crystal	system	theory	remark	log10 of the lowest-barrier hop's rate per second (charge +1, H moves among the metals, at 100 °C)	log10 of the lowest-barrier hop's rate per second (charge +1, H moves among the metals, at 250 °C)	log10 of the lowest-barrier hop's rate per second (charge +1, H moves among the metals, at 400 °C)
an O vacancy holding one H in amorphous InGaZnO4 (cooled at 270 K/ps)	mean over sites	r2SCAN + transition-state theory	a learned potential made the glass; not checked against measurements; in r2SCAN it would probably ionise first at some sites	-5.2	0.2	3.2